DFT results

Task: estimate the HSE06 hybrid DFT result for Ir on Ga's site in zinc-blende GaAs in F-43m (charge 0, spin 1, about Cs symmetry, nucleus: As with 4 Ga at 2.45 to 2.46 Å, 6.19 Å from the atom with the most spin, mean of 4 alike) (remark: the ground state is unsure; the isotropic part lacks core polarization; in a test radical the isotropic part was over 25% off the all-electron value).
Answer: ⁷⁵As isotropic hyperfine coupling constant a<sub>iso</sub> 30.9 MHz and ⁷⁵As anisotropic hyperfine constant b (A∥ = a + 2b) 3.41 MHz